Simulation summary

| compound | system | theory | remark | area-normalised count of contacts from film oxygen to electrode ruthenium [per nm²] | shortest distance from a film oxygen atom to an electrode ruthenium atom [Å] | average length of interfacial contacts between O atoms of the film and Ru atoms of the electrode [Å] | area-normalised count of contacts from film hafnium to electrode ruthenium [per nm²] | shortest distance from a film hafnium atom to an electrode ruthenium atom [Å] | average length of interfacial contacts between Hf atoms of the film and Ru atoms of the electrode [Å] |
|---|---|---|---|---|---|---|---|---|---|
| Ru(0001)/P21/c-Hf0.5Zr0.5O2(001)/Ru(0001) heterostructure in short circuit | 8 cation planes thick, ordered alloy, clamped to the polar phase's lattice, twofold axis a along the polar phase's long axis, hcp Ru strained to fit the film, abrupt single-domain model, at the wider of its two interfaces | r2SCAN+rVV10 | not checked against measurements; the electrode is strained by up to 5.9% | 11.4 | 2.12 | 2.19 | 13.9 | 2.89 | 3.20 |